Computed values

cubic TiMn intermetallic (No. 221) by r2SCAN -> mean Bader charge (Ti) 1.09 e, mean Bader charge (Mn) -1.09 e
monoclinic rubidium scandium titanium selenide (Rb3Sc2TiSe6) (No. 12) by r2SCAN+rVV10 -> mean Bader charge (Rb) 0.78 e, mean Bader charge (Sc) 1.82 e, mean Bader charge (Ti) 1.65 e, mean Bader charge (Se) -1.27 e
Na2TeO4 (Pbcn) by r2SCAN -> mean Bader charge (Na) 0.88 e, mean Bader charge (Te) 3.35 e, mean Bader charge (O) -1.28 e
tetragonal magnesium manganese cobalt carbide (MgMnCo2C) (No. 123) by r2SCAN -> mean Bader charge (Mg) 1.57 e, mean Bader charge (Mn) 0.27 e, mean Bader charge (Co) -0.17 e, mean Bader charge (C) -1.49 e